With PBEsol, we obtain for orthorhombic VOTe (Cmmm) (on the lattice of TaOTe) a calculated E_gap of 0.00 eV. Calculations on NaSr3BiO6 (R-3c) (+2.4% uniaxial strain along [1-100]) with PBEsol yield a calculated E_gap of 1.65 eV. With TPSS, we obtain for monoclinic Al₂In₃Sb₅ (C2) (on the lattice of Ga3Al2Sb5) a calculated E_gap of 1.04 eV. Calculations on Cd3HgTe4 (Cm) (+1% biaxial strain in the (100) plane) with HSE06@PBE yield a calculated E_gap of 0.89 eV. In experiments on Cd0.75Hg0.25Te (alloy, F-43m), the optical gap is 1.03 eV (film, electrodeposited, annealed at 300 C, optical absorption). With revPBE, we obtain for tetragonal Pt₂LaGe₂ (I4/mmm) (at 8 GPa) a calculated E_gap of 0.00 eV. In the lab, Pt2LaGe2 (P21/c) at ambient pressure shows a band gap of 0 eV (a metal, no gap). With HSE06@PBE, we obtain for berlinite (AlPO4) (P3121) a calculated E_gap of 7.74 eV. Measurements on AlPO4 (phase not stated) find an optical gap of 8.1 eV. Calculations on tetragonal ZnBe₃O₄ (I-42m) with PBE0@PBE yield a calculated E_gap of 7.07 eV. With GLLB-SC, we obtain for trigonal SiGe (P3m1) a calculated E_gap of 0.66 eV. As measured, Si0.5Ge0.5 (alloy, amorphous) has an optical gap of 1.43 eV (film, hydrogenated a-Si,Ge:H, about 50 at.% Ge, magnetron sputtered, Tauc plot). With PBE, we obtain for GaAlAsP (Pm) (-4.5% uniaxial strain along [010], other dimensions held) a calculated E_gap of 0.81 eV. With PBEsol, we obtain for hexagonal NbNaSe₂ (P6₃/mmc) (-2.4% biaxial strain in the (0001) plane) a calculated E_gap of 0.43 eV. With PBEsol, we obtain for orthorhombic Ti₄Si₃Ge (Cmmm) a calculated E_gap of 0.00 eV. Calculations on monoclinic HfTi₅CN₅ (Cm) (+1% uniaxial strain along [100]) with BLYP yield a calculated E_gap of 0.00 eV.